{"formula": "HfZrO4", "sg": "Pc", "case": "F on O's site next to a vacancy of O, polar orthorhombic phase, Hf and Zr in alternate (001) planes, charge -3, on the O site with 2 Hf at 2.04 to 2.13 Å and 1 Zr at 2.17 Å and the O site with 2 Zr at 2.04 to 2.16 Å and 1 Hf at 2.13 Å", "xc": "r²SCAN", "Bader charge on a single O atom at 3.2 Å from the defect centre [e]": -1.37, "Bader charge on a single O atom at 3.3 Å from the defect centre [e]": -1.30, "Bader charge on a single Hf atom at 3.4 Å from the defect centre [e]": 2.66, "Bader charge on a single O atom at 3.4 Å from the defect centre [e]": -1.35, "O Bader charge averaged over 2 atoms located 3.5 Å from the center of the defect [e]": -1.33, "Bader charge on a single Hf atom at 3.5 Å from the defect centre [e]": 1.88}
{"formula": "intermediate in the aqueous oxidation of the Si-Si bond of SiH2(OH)-Si(SiH3)2GeH3 (a cluster model of SiGe) by peracetic acid", "case": "3 further explicit waters, etchant at 1 mol/L, multistep oxidation; at this point: adduct", "xc": "ωB97M-V/SMD//B3LYP-D4", "Wiberg bond index (WBI) for the Si-Si bond to the departing group": 0.84, "partial charge on the central Si from IAO population analysis [e]": 0.97, "leaving-silicon IAO charge [e]": -0.19}
{"formula": "Si(OSiH₃)₂(NH₂)-NHSiH₃ + HF₂⁻ reaction in water (Si–N cleavage, silicon oxynitride cluster model)", "case": "3 further explicit waters, etchant at 1 mol/L, associative path", "xc": "ωB97M-V/C-PCM//B3LYP-D4", "remark": "this method missed its lab check; probably overstates the barrier, as another protonated group would leave first; ωB97M-V's Si-N barriers are far below those from measured etch rates", "largest free energy barrier at 25 °C measured from the reactants or any preceding minimum [kJ/mol]": 56.2, "log10 of the Eyring rate constant per bond (s⁻¹) at 25 °C and 1 M etchant": 2.9}
{"formula": "reaction SiHF₂* → SiHF* + F* on Ru/Si-terminated CsCl-type RuSi(110)", "xc": "harmonic transition-state theory on rev-vdW-DF2", "remark": "this method missed its lab check on barriers", "log₁₀ of the forward rate constant k_f (s⁻¹) at 200 °C": -0.5, "log₁₀ of the forward rate constant k_f (s⁻¹) at 300 °C": 1.8, "log₁₀ of the forward rate constant k_f (s⁻¹) at 400 °C": 3.5, "log10 of the reverse rate coefficient in s⁻¹ per surface site at 300 °C, for unit coverages of the reacting species": 9.9}
{"formula": "reaction AlH(CH₃)₂Cl* → AlH(CH₃)Cl* + CH₃* on Al-terminated γ-TiAl(110)", "xc": "rev-vdW-DF2", "remark": "a lower path, on which other bonds change too, may exist; further bonds break past the saddle", "breaking Al-C bond distance at the TS [Å]": 2.57, "imaginary frequency of the transition state (magnitude, rigid slab) [cm-1]": 115, "net Bader charge of the adsorbate at the transition state [e]": -1.72, "zero-point energy contribution to the forward activation barrier [eV]": 0.03}
{"formula": "amorphous In-Ga-Zn-O (In:Ga:Zn = 10:1:1)", "case": "In atom (bonded to 5 O at 2.00 to 2.17 Å), defect-free, quenched sample 1", "xc": "LAK on r2SCAN geometries", "remark": "such values missed their lab check, which had only other elements; a learned potential made the glass; the sign means little, as η is near 1", "C_Q(¹¹⁵In) [MHz]": -196}
{"formula": "Si(111) terminated with one Cl per outermost Si atom", "case": "etch step (*Si)3SiCl + H2O(g) + H2O(g) → (*Si)3Si(OH) + HCl(g) + H2O(g) (H2O replacing Cl, with a second H2O as the proton's relay), 1.15 nm² cell", "xc": "r2SCAN+rVV10", "remark": "this method missed its lab check on barriers", "ΔE‡ relative to the adsorbed state [eV]": 0.89, "energy of the TS referenced to the separated reactants [eV]": 0.40, "E_TS − E_products(ads) [eV]": 0.98, "overall energy barrier, desorption included (largest energy rise from any state to any later state) [eV]": 0.89}
{"formula": "TaPt₂", "sg": "#63", "case": "r2SCAN structure, axes c < b < a", "xc": "GGA-PBEsol", "resistivity–mean free path product for transport along a, constant-λ approximation [×10⁻¹⁶ Ω m²]": 18.5, "resistivity–mean free path product for transport along b, constant-λ approximation [×10⁻¹⁶ Ω m²]": 15.7, "(ρ₀λ)_c, constant mean free path [×10⁻¹⁶ Ω m²]": 13.6, "ρλ (constant λ, from direction-averaged σ) [×10⁻¹⁶ Ω m²]": 15.7}
{"formula": "dissociation of adsorbed SiF₃I into adsorbed SiF₃ and an adsorbed I atom on Si-terminated PtSi(011) (axes b < a < c)", "xc": "harmonic transition-state theory on rev-vdW-DF2", "remark": "this method missed its lab check on barriers", "log₁₀ of the forward rate constant k_f (s⁻¹) at 200 °C": 9.0, "log₁₀ of the forward rate constant k_f (s⁻¹) at 300 °C": 9.6, "log₁₀ of the forward rate constant k_f (s⁻¹) at 400 °C": 10.0, "log10 of the reverse rate coefficient in s⁻¹ per surface site at 300 °C, for unit coverages of the reacting species": -3.5, "log10 of the reactive sticking coefficient at 300 °C": -4.0}
{"formula": "amorphous Ta₂O₅ with 4.7 OH/nm²", "case": "(cyclopentadienyl)trimethoxohafnium adsorbed, 1.27 nm² cell", "xc": "r2SCAN+rVV10", "remark": "includes a rearrangement of the surface; one patch of a glass that a learned potential made; the slab has a lower form", "change in surface dipole moment per simulation cell upon adsorption (positive when its positive end faces outward) [e Å]": 0.04, "vibrational zero-point term in the adsorption energy [eV]": 0.19, "molar entropy of adsorption (harmonic) at 250 °C and 1 bar [J/(mol K)]": -318}
{"formula": "amorphous InGaZnO₄ with a low mass density of 5.24 g cm⁻³", "case": "In atom (neighbours O at 2.16, 2.18, 2.19 and 2.33 Å; H at 1.73 Å; nearest metal In at 3.16 Å; 1.73 Å from the defect) at interstitial H (charge -1; as H on metal; nearest metals In at 1.7 Å, Ga at 3.1 Å, Ga at 3.5 Å, Zn at 3.7 Å and Ga at 3.7 Å)", "xc": "LAK on r2SCAN geometries", "remark": "such values missed their lab check, which had only other elements; a learned potential made the glass; usually not the lowest form at this charge; the sign means little, as η is near 1", "C_Q(¹¹⁵In) [MHz]": -443, "asymmetry parameter η of the electric field gradient tensor": 0.98}
{"formula": "amorphous oxide of In and Zn in the atomic ratio 1:1", "case": "In atom (bonded to 5 O; 2.60 Å from the defect) at an O vacancy holding two H (charge +2; as one H on metal and a hydroxyl; the missing O was bonded to 3 In and 1 Zn; nearest metals Zn at 1.9 Å, In at 2.2 Å, In at 2.2 Å, In at 2.7 Å and Zn at 3.3 Å)", "xc": "r²SCAN", "remark": "such values missed their lab check, which had only other elements; a learned potential made the glass; the structure isn't a minimum in HSE06", "C_Q(¹¹⁵In) [MHz]": -150, "asymmetry parameter η of the electric field gradient tensor": 0.31}
{"formula": "Si atom adsorbed on the Si termination of MnP-type IrSi(011)", "case": "ideal cut, lowest-energy termination", "xc": "RPBE + transition-state theory with r2SCAN vibrations", "remark": "the same calculation in r2SCAN missed its lab check on pure metals' adatoms; the perfect crystal would probably distort at 0 K; the crystal distorts easily, so it may depend on the cell; may not be converged with the cell's size", "base-10 logarithm of the surface mass-transport coefficient δD in cm³ s⁻¹ across [100] at 100 °C, stoichiometric material": -27.0, "base-10 logarithm of the surface mass-transport coefficient δD in cm³ s⁻¹ across [100] at 300 °C, stoichiometric material": -21.1, "base-10 logarithm of the surface mass-transport coefficient δD in cm³ s⁻¹ across [100] at 400 °C, stoichiometric material": -19.5}
{"formula": "Cd–Bi pair (neutral atoms, isolated)", "case": "lowest electronic state found, the interaction energy over the bare nuclei's repulsion", "xc": "scalar-relativistic r2SCAN", "remark": "not checked against measurements; lacks spin-orbit coupling, which matters here", "φ(r = 1.2 Å)": 0.00306, "φ(r = 1.3 Å)": 0.00216, "φ(r = 1.4 Å)": 0.00152, "φ(r = 1.5 Å)": 0.00107, "φ(r = 1.6 Å)": 0.000750, "φ(r = 1.8 Å)": 0.000366}
{"formula": "amorphous In-Ga oxide (In:Ga = 1:2)", "case": "O atom (bonded to 1 In and 2 Ga at 1.83 to 2.12 Å), defect-free, quenched sample 1", "xc": "HSE06 on r2SCAN geometries", "remark": "such values missed their lab check; a learned potential made the glass", "oxygen-17 quadrupolar coupling C_Q [MHz]": 6.16}
{"formula": "HfBr3", "sg": "P63/mcm", "xc": "rev-vdW-DF2", "remark": "not checked against measurements; has imaginary modes; open d shells are described poorly without a U", "ΔH_f(298 K) from Hf(s) and Br₂(g, 1 bar), harmonic approximation [eV per atom]": -1.533}